First-principles data

the reaction Mo(OH)F4* → MoOF4* + H* on Mo(110)
functional: RPBE//rev-vdW-DF2
activation barrier from the adsorbed reactant: 0.78 eV